First-principles data

r2SCAN predicts that Sc6RuTe2 (P-62m) has an enthalpy of formation of -0.8 eV atom⁻¹.
r2SCAN gives VSr2S4 (No. 62) an enthalpy of formation of -1.8 eV atom⁻¹.
r2SCAN+U+rVV10 gives MnC5O5I (No. 63) an enthalpy of formation of -0.6 eV atom⁻¹.
r2SCAN+U+rVV10 predicts that MnMgTlCl5 (No. 15) has an enthalpy of formation of -1.7 eV atom⁻¹.